Task: estimate the PBE+D3(BJ) result for a sheet of CuSnO2 in P4mm (layer count 3) (remark: doubtful).
Answer: WF 4.93 eV